Computed values

Bi4As2S3 (space group P-3m1) | r2SCAN+rVV10 and r2SCAN | electron Frohlich coupling 0.655 | electron polaron binding 9.8 meV | electron polaron mass 0.15 m_e
19H-silicon carbide | r2SCAN meta-GGA | electron Frohlich coupling 0.386 | electron polaron binding 47 meV | electron polaron mass 0.54 m_e
potassium praseodymium fluoride KPrF<sub>4</sub> (space group Pnma) | r2SCAN meta-GGA | electron Frohlich coupling 5.07 | electron polaron binding 260 meV
barium cadmium telluride Ba<sub>2</sub>CdTe<sub>3</sub> (space group Pnma) | r2SCAN+rVV10 and r2SCAN | electron Frohlich coupling 1.52 | electron polaron binding 26 meV | electron polaron mass 0.59 m_e
magnesium cadmium telluride Mg<sub>4</sub>CdTe<sub>5</sub> (space group P3m1) | r2SCAN+rVV10 and r2SCAN | electron Frohlich coupling 0.611 | electron polaron binding 19 meV | electron polaron mass 0.26 m_e
tantalum molybdenum oxide Ta<sub>12</sub>MoO<sub>33</sub> (space group C2) | r2SCAN meta-GGA | electron Frohlich coupling 2.49 | electron polaron binding 188 meV
NaScP2O7 (space group P21/c) | r2SCAN meta-GGA | electron Frohlich coupling 13.0
Al<sub>10</sub>Si<sub>2</sub>O<sub>19</sub> (space group Pm) | r2SCAN meta-GGA | electron Frohlich coupling 2.47 | electron polaron binding 233 meV | electron polaron mass 1.4 m_e
Bi<sub>2</sub>Te<sub>2</sub>O<sub>5</sub>(TeO<sub>3</sub>)<sub>2</sub> (space group P2<sub>1</sub>/c) | r2SCAN meta-GGA | electron Frohlich coupling 3.79 | electron polaron binding 171 meV | electron polaron mass 4.0 m_e | hole Frohlich coupling 6.86
Bi<sub>3</sub>(Se<sub>2</sub>O<sub>5</sub>)(SeO<sub>3</sub>)<sub>3</sub>F (space group P2<sub>1</sub>) | r2SCAN meta-GGA | electron Frohlich coupling 5.20 | electron polaron binding 266 meV
magnesium indium fluoride MgIn<sub>2</sub>F<sub>4</sub> (space group C2/c) | r2SCAN meta-GGA | electron Frohlich coupling 2.92 | electron polaron binding 101 meV | electron polaron mass 1.3 m_e | hole polaron mass 1.8 m_e
spinel zinc cobaltite | r2SCAN+U | electron Frohlich coupling 0.874 | electron polaron binding 60 meV | electron polaron mass 1.2 m_e